Simulation summary

Q: What does RPBE ΔSCF on r²SCAN+rVV10 geometries give for a surface Ti atom (bonded to 8 Si, and to F of the adsorbate; 0.2 Å above the adsorbate-free surface's top heavy atom) beside reacted octafluorocyclobutane (split into F (on Ti), C4F5 (on Ti) and 2 × F (on Si and Ti)) on clean C54 TiSi2(001) surface (adsorbate coverage of 0.64 per nm²) (remark: its lab check passed, but had no case like this; the thin slab distorts; the surface is metastable, as it has a lower form; other products may be lower)?
A: The titanium 2p3/2 core-electron binding energy shift (ΔCEBE) from the same level in the substrate is 1.02 eV.

Task: estimate the rev-vdW-DF2//r²SCAN+rVV10 result for atomic N adsorbed on fluorinated α-Al2O3(0001), with 15.3 bridging F per nm² (coverage 0.73 per nm²) (remark: not checked against measurements).
Answer: adsorption energy E_ads (negative = exothermic) -0.06 eV and Ead referenced to 0.5 N2 5.09 eV

Task: estimate the r²SCAN-D4//ωB97X-D3(BJ) result for the gas-phase dissociative electron attachment e⁻ + CuCp(OH) → CuCp⁻ + OH (remark: not checked against measurements; the double hybrid and the other functionals disagree; a structure keeps a stray imaginary mode).
Answer: thermochemical threshold Eth(0 K) 2.36 eV

Q: What does ωB97M-V//ωB97X-D3(BJ) give for gaseous GeBr4 (name: germanium tetrabromide)?
A: The vertical IP is 10.89 eV.

Q: What does r²SCAN+rVV10 give for W(CO)6 adsorbed on bare β-Ga2O3(010) (coverage 0.73 per nm², intact) (remark: the surface is metastable, as it has a lower form)?
A: The q_ads (Bader, net) is 0.15 e and the ΔE_vac on adsorption is -0.72 eV.

Task: estimate the LAK on r²SCAN geometries result for an O atom (bonded to 1 In, 1 Ga and 1 Zn at 1.84 to 2.17 Å) in amorphous InGaZnO4 (cooled at 3 K/ps) (defect-free, quenched sample 8) (remark: such values missed their lab check; a learned potential made the glass).
Answer: C_Q (e²qQ/h) of ¹⁷O -3.46 MHz

Q: What does r²SCAN+rVV10 give for Si-substituted Pbca HfO2 (antipolar orthorhombic), Si/(all cations) = 6.25% (epitaxially strained to the (001) plane of the polar phase at +2% biaxial strain, in its own lowest-energy orientation, single Hf30Si2O64 SQS) (remark: not checked against measurements)?
A: The smallest pseudocubic lattice constant is 4.903 Å, the intermediate pseudocubic lattice parameter is 5.087 Å and the maximum pseudocubic lattice parameter is 5.376 Å.

Task: estimate the PBEsol on r²SCAN geometries result for Cu on C's site in ZrC [Fm-3m] (remark: not checked against measurements).
Answer: heat of solution of copper (references: bulk Cu, diamond-phase carbon) 2.84 eV

Task: estimate the r²SCAN+rVV10//rev-vdW-DF2 result for Si(CH3)2 adsorbed on Ir(111) (remark: the same calculation in rev-vdW-DF2 missed its lab check).
Answer: energy of formation from CH4(g), SiH4(g) and H2(g) -1.67 eV

Q: What does transition-state theory on optB88-vdW//r²SCAN+rVV10 give for H2O adsorbed on a full inhibitor layer of 2,2,6,6-tetramethyl-3,5-heptanedione (enol) (bound by Hthd → C11H19O2* + ½ H2; 1.3 per nm²) on clean Cu(111) surface (at a gas pressure of 10 Pa, in a 1.48 nm² simulation cell) (remark: r2SCAN+rVV10 missed its lab check on layers' densities and losses; includes a rearrangement of the surface)?
A: The log10(θ) at adsorption-desorption equilibrium for the intact molecule, 250 °C, reactions ignored is -5.0.

Q: What does GGA-PBEsol give for the band of the O-H stretch of hydrogen-bonded OH bonded to Si (the lower in wavenumber of 2 such; one mode per cell) at the reacting site before the step O-H* + O-SiH3* → (O)2SiH2* + H2 (earlier: SiH3(NiPr2) binds at O-H and loses NiPr2 as HNiPr2) on amorphous SiO2 with a surface OH density of 4.1 nm⁻² (supercell cross-section 1.5 nm²) (remark: not checked against measurements; one small patch, and a learned potential made the glass)?
A: The IR intensity per cell from the dynamic dipole normal to the surface is 0.0 km/mol.

Task: estimate the PBEsol ΔSCF on HSE06 geometries result for a Si atom (bonded to 1 H at 1.48 Å, 1 O at 1.64 Å and 2 Si at 2.33 Å; 0.6 Å into the Si from the Si/SiO2 interface at the channel's upper face) in a stack of Al-doped HfO2/SiO2 gate stack on Si(001) (remark: atoms' shifts narrowly missed their lab check; one small model of the interface; the frozen core made Si's shifts 12% too large in test molecules).
Answer: ΔEB(Si 2p) referenced to the average line position inside the silicon 0.80 eV, Si 2p binding-energy shift in the initial-state approximation, referenced to the mean line inside the silicon 0.17 eV and ΔBE(Si 2p) from final-state screening (vs. silicon interior average) 0.63 eV

Task: estimate the DD-PBE0 result for a self-trapped-hole peroxide center with net charge +2 in amorphous In-Ga mixed oxide ([In]:[Ga] = 2:1) (located within a few Å of an O atom contributing to the VBM, whose bonds were originally 1.82 Å to Ga and 2.11 and 2.25 Å to In) (remark: a learned potential made the glass; not checked against measurements, and a related check on crystals missed; a single hole may be bound too weakly; one site in one model).
Answer: effective U parameter (correlation energy) -0.59 eV

Task: estimate the r²SCAN+rVV10 result for the etch step (*Si)2(*SiCl)SiCl → the surface without it + SiCl2(g) (SiCl2 leaving, with its neighbour's Cl) on Cl-terminated Si(100)-(2×1), one Cl per dimer atom (1.18 nm^2 surface supercell) (remark: not checked against measurements; for the first to leave a perfect terrace).
Answer: energy change of the surface reaction up to the adsorbed products, without desorption 5.00 eV

Q: What does r²SCAN-D4//ωB97X-D3(BJ) give for gaseous nBuSH (name: 1-butanethiol) (remark: not checked against measurements; the ion is at best metastable)?
A: The adiabatic electron affinity (AEA) with the anion as a loose complex of fragments is -0.38 eV and the vertical detachment energy (VDE) of the anion as a loosely bound fragment complex is 2.35 eV.

Task: estimate the GGA-PBEsol result for polar orthorhombic HfO2 (space group Pca2₁) ((101) film, +1% epitaxial strain) (remark: not checked against measurements).
Answer: average clamped static dielectric constant 23.2, κ along the surface normal of the film (static, fixed strain) 21.1, mean optical dielectric constant 5.13, εaa(0) at fixed strain, a being the long axis 20.4, εb at fixed strain (static) 26.4 and clamped static relative permittivity along the polar axis c 22.9

Task: estimate the PBEsol at r²SCAN's lattice result for the O-P pair (O_i–P_C) in 4H-SiC (4H host, defect with charge -1 and Cs point-group symmetry) (remark: the structure may be metastable in r2SCAN).
Answer: length of the shortest O–Si bond at the defect center 1.660 Å

Q: What does optB88-vdW//rev-vdW-DF2 give for the reaction BH2N(CH3)2* → N(CH3)2* + BH2* on W(110) (remark: not checked against measurements)?
A: The reaction energy with each species adsorbed separately is 0.37 eV.

Task: estimate the r²SCAN+rVV10//rev-vdW-DF2 result for the (310) surface of CuAl2 [I4/mcm] (outer planes as cut: Al/Al/Al/Al at depths of 0.0/0.1/1.3/1.4 Å, axes: 6.0 × 6.0 × 4.9 Å) (remark: not checked against measurements; in this method the crystal is unstable against its neighbouring phases).
Answer: surface formation energy (at mid-range chemical potentials) 1.35 J/m^2

Task: estimate the PBEsol ΔSCF on r²SCAN geometries result for the Sb-In pair (Sb_Sn–In_Sn) in rutile SnO2 [P42/mnm] (charge 0, atom: In with 6 O at 2.11 to 2.19 Å, part of the defect) (remark: such values missed their lab check, which had only other elements).
Answer: In 3d BE shift referenced to the indium-on-tin defect with charge -1 0.49 eV

Task: estimate the DD-PBE0 on r²SCAN+rVV10 geometries result for Ruddlesden-Popper Sr2TiO4 with 4 Ba for Sr in 4 formula units (lowest arrangement found, stress-free, space group P4/nmm) (remark: not checked against measurements).
Answer: computed bandgap 3.72 eV

Task: estimate the RPBE//rev-vdW-DF2 result for the reaction Al(CH3)* → Al* + CH3* on Mo(110) (remark: the saddle is mainly another motion than the bond's breaking).
Answer: reaction barrier measured from the adsorbed reactant 1.00 eV

Task: estimate the transition-state theory on ωB97M-V//PBE0-D3(BJ) result for the gas-phase reaction Ti(NHtBu)(OMe)3 → Ti(NH2)(OMe)3 + Me2C=CH2 (remark: not checked against measurements).
Answer: log10(k∞/s⁻¹) at 200 °C -18.7, log10(k∞/s⁻¹) at 300 °C -13.1 and log10(k∞/s⁻¹) at 400 °C -9.1

Task: estimate the RPBE at r²SCAN's lattice result for a N-on-Si substitution in zinc-blende SiGe (ordered alloy, +1 charge state, Td symmetry).
Answer: average distance between the defect N and its 4 neighbouring Ge atoms in a supercell of 64 lattice sites sampled at a single k-point 2.147 Å